First-principles data

CuCdGaS3 [Cm] by the study of doping limits (r2SCAN, against HSE06's band edges) => n-type doping limit below the conduction-band bottom 0.14 eV, p-type doping limit above the valence-band top -0.07 eV
Ag2AlBO4 [I-4] by the study of doping limits (r2SCAN, against HSE06's band edges) => n-type doping limit below the conduction-band bottom 0.75 eV, p-type doping limit above the valence-band top -0.10 eV
Ca3Ga3N5 [P-1] by the study of doping limits (r2SCAN, against HSE06's band edges) => n-type doping limit below the conduction-band bottom 0.18 eV, p-type doping limit above the valence-band top 0.91 eV
In5P3Te3 [Pmm2] by the study of doping limits (r2SCAN+rVV10, against HSE06's band edges) => n-type doping limit below the conduction-band bottom -0.284 eV, p-type doping limit above the valence-band top -0.44 eV
Cd4Te3Se [Pmm2] by the study of doping limits (r2SCAN+rVV10, against HSE06's band edges) => n-type doping limit below the conduction-band bottom -0.47 eV, p-type doping limit above the valence-band top -0.21 eV
SbAs3Te6 [P21/m] by the study of doping limits (r2SCAN+rVV10, against HSE06's band edges) => n-type doping limit below the conduction-band bottom 0.25 eV, p-type doping limit above the valence-band top -0.06 eV, lower doping limit -0.06 eV
trirutile-type MgTa2O6 by the study of doping limits (r2SCAN, against HSE06's band edges) => n-type doping limit below the conduction-band bottom 0.128 eV, p-type doping limit above the valence-band top 1.73 eV
SbAsSe3 [Pnma] by the study of doping limits (r2SCAN+rVV10, against HSE06's band edges) => n-type doping limit below the conduction-band bottom 0.20 eV, p-type doping limit above the valence-band top 0.00 eV
stannite CuZn2GaSe4 [I-42m] by the study of doping limits (r2SCAN+rVV10, against HSE06's band edges) => n-type doping limit below the conduction-band bottom 0.65 eV, p-type doping limit above the valence-band top 0.23 eV, lower doping limit 0.23 eV
LaNdTe3 [Pnma] by the study of doping limits (r2SCAN+rVV10, against HSE06's band edges) => n-type doping limit below the conduction-band bottom -1.18 eV, p-type doping limit above the valence-band top -0.31 eV, lower doping limit -1.18 eV
CuC4NH3I [P-1] by the study of doping limits (r2SCAN+rVV10, against HSE06's band edges) => n-type doping limit below the conduction-band bottom 0.336 eV, p-type doping limit above the valence-band top -0.31 eV
NaNbO3 [Pna2_1] by the study of doping limits (r2SCAN, against HSE06's band edges) => n-type doping limit below the conduction-band bottom -0.31 eV